Task: estimate the vdW-DF result for orthorhombic NaO$_{3}$ (Imm2, #44).
Answer: N(E) within ~0.2 eV of E$_{F}$ 0.358 states/eV per atom and average v$_{F}$ 2.099 10⁵ m/s

Task: estimate the DFT (PBEsol) result for ScZr2Zn5 (I4/mmm).
Answer: N(E) within ~0.2 eV of E$_{F}$ 0.497 states/eV per atom, shear modulus (VRH average) 42.28 GPa, Young's modulus (Voigt–Reuss–Hill average) 111.6 GPa, c$_{11}$ 171.4 GPa, c$_{12}$ 48.94 GPa and c$_{13}$ 90.44 GPa

Task: estimate the DFT-LDA result for a (010)-oriented surface of orthorhombic Ni$_{2}$Zr$_{2}$Ge$_{3}$ (Cmcm, #63) (8.5 Å slab).
Answer: N(E) within ~0.2 eV of E$_{F}$ 0.742 states/eV per atom

Task: estimate the HSE06 hybrid DFT result for a (101) thin film of Ti$_{3}$RuZn$_{2}$ (~9 Å slab cut parallel to {310} of the cubic parent structure, with Zr occupying the outermost Ti sites).
Answer: N(E) within ~0.2 eV of E$_{F}$ 0.329 states/eV per atom and spin polarisation of the electronic states near the Fermi level -42.85 %